We ran PBEsol on tetragonal SRO [I4/mcm, no. 140] (-0.8% (100) biaxial strain) and found that its net magnetic moment is 0.34 μB/atom. Experiment gives unstrained SrRuO3 (perovskite) a saturation moment per atom of 0.32 μB (approximate, ground state).